HSE06 run on YCoNiB2 [I-4m2] finished: theoretical E_gap = 0.0 eV
HSE06 run on Sr2ScAgO4 [P4/mmm] finished: theoretical E_gap = 3.2 eV
LDA (VWN) run on NaSr2AcTe4 [P2/m] finished: theoretical E_gap = 1.1 eV
LDA run on Ge3SeS5 [R3], same cell size and shape as Pt3SeS5 finished: theoretical E_gap = 0.0 eV
vdW-DF-cx run on LaIrH6 [R-3m], under biaxial strain of +1.2% in the (11-20) plane finished: theoretical E_gap = 2.3 eV
HSE06 run on Pb3Ge5 [Amm2] finished: theoretical E_gap = 0.0 eV
vdW-DF2 run on delta-Al3Ni2 [P-3m1], +2.25% shear strain between [0001] and [11-20] finished: theoretical E_gap = 0.0 eV
HSE06 run on Cd2La2Sb2N [I4/mmm] finished: theoretical E_gap = 0.0 eV
r²SCAN run on AuPd [Pmmn] finished: theoretical E_gap = 0.0 eV
HSE06 run on Ag4Zn2InGa [Cmmm], +0.75% [001] uniaxial strain finished: theoretical E_gap = 0.0 eV
PBEsol run on BaEuIr2Ge6 [Amm2] finished: theoretical E_gap = 0.0 eV
mBJ run on B5P3Sb2 [R3m], (0001) in-plane biaxial strain of +3%, no out-of-plane cell relaxation finished: theoretical E_gap = 0.9 eV